{"compound": "amorphous La2O3", "system": "reaction La-O + H2 → La-H + H-O of one molecule with one La-O bond, at one 2.31 Å bond picked as typical, with the attacked La bonded to 5 O, and the leaving O to 4 La at angles of 98°, 103° and 124° to the bond, with the molecule beside it, before it reacts", "method": "r2SCAN+rVV10", "remark": "a learned potential made the glass; other bonds change too", "leaving-group distance d(La–O_lg) at the attacked La [Å]": 2.32, "La–H distance (attacked atom to the molecule's attacking atom) [Å]": 2.64, "distance between the molecule's attacking and transferred hydrogen atoms [Å]": 0.76, "r(leaving O···transferred H) [Å]": 2.09}